We ran DD-PBE0 + transition-state theory with r2SCAN prefactors on O vacancy in amorphous In–Ga–Zn–O with a cation ratio In:Ga:Zn of 3:1:2 (remark: a learned potential made the glass; not checked against measurements) and found that its standard deviation among samples of the activation energy of the defect diffusivity D, charge +2, 100 to 400 °C is 0.24 eV.

When an O vacancy in amorphous In-Ga-Zn oxide (In:Ga:Zn = 1:4:1) is calculated with HSE06 + transition-state theory with r2SCAN prefactors (remark: a learned potential made the glass; not checked against measurements), the standard deviation among samples of the activation energy of the defect diffusivity D, charge +2, 100 to 400 °C is 0.37 eV.

When H interstitial in amorphous In-Ga-Zn-O (In:Ga:Zn = 3:1:1) is calculated with HISS + transition-state theory with r2SCAN prefactors (remark: a learned potential made the glass; the activation energy is too high, to judge by measurements), the standard deviation among samples of the activation energy of the defect diffusivity D, charge +1, 100 to 400 °C is 0.14 eV.

We ran DD-PBE0 + transition-state theory with r2SCAN prefactors on oxygen vacancy in amorphous Ga–Zn–O (Ga:Zn = 2:1) (remark: a learned potential made the glass; not checked against measurements) and found that its standard deviation among samples of the activation energy of the defect diffusivity D, charge +2, 100 to 400 °C is 0.31 eV.

When hydrogen interstitial (H_i) in low-density amorphous InGaZnO4, density 5.24 g/cc is calculated with HISS + transition-state theory with r2SCAN prefactors (remark: a learned potential made the glass; the activation energy is too high, to judge by measurements), the standard deviation among samples of the activation energy of the defect diffusivity D, charge +1, 100 to 400 °C is 0.19 eV.

We ran r2SCAN + transition-state theory on interstitial H in amorphous Ga-Zn oxide (Ga:Zn = 5:1) (remark: a learned potential made the glass; the activation energy is too high, to judge by measurements) and found that its standard deviation among samples of the activation energy of the defect diffusivity D, charge +1, 100 to 400 °C is 0.27 eV.

When O vacancy in amorphous In–Ga–Zn–O with a cation ratio In:Ga:Zn of 2:1:2 is calculated with r2SCAN + transition-state theory (remark: a learned potential made the glass; not checked against measurements), the standard deviation among samples of the activation energy of the defect diffusivity D, charge +2, 100 to 400 °C is 0.14 eV.

When interstitial H in amorphous In-Ga-Zn oxide (In:Ga:Zn = 10:1:1) is calculated with r2SCAN + transition-state theory (remark: a learned potential made the glass; the activation energy is too high, to judge by measurements), the standard deviation among samples of the activation energy of the defect diffusivity D, charge +1, 100 to 400 °C is 0.16 eV.

We ran r2SCAN + transition-state theory on an O vacancy in amorphous In2O3 (remark: a learned potential made the glass; not checked against measurements) and found that its standard deviation among samples of the activation energy of the defect diffusivity D, charge +2, 100 to 400 °C is 0.26 eV.

When O vacancy in amorphous In–Ga–Zn–O with a cation ratio In:Ga:Zn of 5:1:3 is calculated with HSE06 + transition-state theory with r2SCAN prefactors (remark: a learned potential made the glass; not checked against measurements), the standard deviation among samples of the activation energy of the defect diffusivity D, charge +2, 100 to 400 °C is 0.23 eV.

When amorphous indium zinc oxide (In:Zn = 1:3 in atomic ratio) with interstitial hydrogen is calculated with HSE06 (relaxed in HSE06) + transition-state theory with r2SCAN prefactors (remark: a learned potential made the glass; the activation energy is too high, to judge by measurements), the standard deviation among samples of the activation energy of the defect diffusivity D, charge +1, 100 to 400 °C is 0.20 eV.

When oxygen vacancy in amorphous In–Zn–O (In:Zn = 1:1) is calculated with DD-PBE0 + transition-state theory with r2SCAN prefactors (remark: a learned potential made the glass; not checked against measurements), the standard deviation among samples of the activation energy of the defect diffusivity D, charge +2, 100 to 400 °C is 0.19 eV.